Simulation summary

Formula; Symmetry; Case; Functional; Remark; Result
CH2(a) → CH(a) + H(a) on the Rh(100) facet; -; -; r2SCAN+rVV10//rev-vdW-DF2; not checked against measurements; reaction energy (each species adsorbed separately) -0.81 eV
a-In–Ga–Zn–O with cation ratio In:Ga:Zn = 1:3:2; -; "Ga atom (bonded to 4 O; 3.35 Å from the defect) (the lower in coupling of 2 such) at interstitial H (charge -1; as H on metal; nearest metals Ga at 1.8 Å, In at 1.9 Å, Ga at 3.1 Å, Ga at 3.3 Å and Ga at 3.3 Å)"; LAK on r2SCAN geometries; "such values missed their lab check; a learned potential made the glass; usually not the lowest form at this charge; includes a lasting rearrangement of the glass"; quadrupole coupling C_Q of ⁷¹Ga -15.6 MHz
niobium nitride; P-6m2; scandium diffusion via vacancies, on the Nb sublattice, in a pair with one Nb vacancy; DFT-r2SCAN; "not checked against measurements; activation energies built on it missed their lab check"; "migration barrier (within the (001) plane) 3.11 eV; upper bound on the migration barrier (in all three dimensions) 3.54 eV; top of the highest hop in which the guest moves (above the lowest guest-vacancy pair) 1.78 eV"
P diffusion along the coherent interface of Rh(111) with Ru(0001); -; coincidence lattice with 1:1 surface cells, θ = 0°, ε(Ru) = -0.6%, -0.6%; DFT-PBEsol; "the same calculation in r2SCAN missed its lab check; an idealized interface"; segregation energy from its most stable site in bulk Rh (negative if bound) -0.01 eV
the gas-phase protolysis Pt(CH3O)F5 + CH3OH → Pt(CH3O)2F4 + HF; -; -; PW6B95-D3(BJ)//ωB97X-D3(BJ); "the same calculation in ωB97M-V missed its lab check on transition metals' reaction enthalpies; a species has a lower, rearranged form; strong spin-orbit coupling is left out"; reaction enthalpy at 298 K -119.2 kJ/mol
amorphous ternary oxide containing indium and zinc in a mole ratio of 2 to 1; -; nearest metal to an H on metal at two interstitial H from a split H2 (charge 0); HSE06 on r2SCAN geometries; "such values missed their lab check; a learned potential made the glass"; "size of the quadrupole coupling C_Q of ⁶⁷Zn (mean over 4 sites where that is Zn) 18.9 MHz; size of the quadrupole coupling C_Q of ⁶⁷Zn (lowest of 4 sites where that is Zn) 15.6 MHz; size of the quadrupole coupling C_Q of ⁶⁷Zn (highest of 4 sites where that is Zn) 22.9 MHz; scatter (1σ) of the size of the quadrupole coupling C_Q of ⁶⁷Zn (over 4 sites where that is Zn) 3.5 MHz"
an O vacancy near the interface of SiO2 on 4H-SiC(1-100); -; 4.4 Å into the amorphous SiO2 from interface 1, at a site bonded to 2 Si; DFT-HSE06; "one site in one model; this method missed its lab check"; effective correlation energy U (charge +1) -1.16 eV
amorphous ternary oxide containing indium and zinc in a mole ratio of 5 to 1; -; "In atom (bonded to 6 O; 3.76 Å from the defect) at interstitial H (charge +1; as a hydroxyl; nearest metals Zn at 2.4 Å, In at 2.7 Å, In at 2.8 Å, In at 3.0 Å and In at 3.5 Å)"; DFT-r2SCAN; "not checked against measurements; a learned potential made the glass; without the cell's charged background, about 0.2 eV higher per unit of positive charge; with the core hole its sign may differ"; "initial-state In 1s binding-energy shift (relative to its element's mean in the defect-free film) -0.44 eV; initial-state In 1s binding-energy shift (relative to the same atom without the defect) -0.04 eV"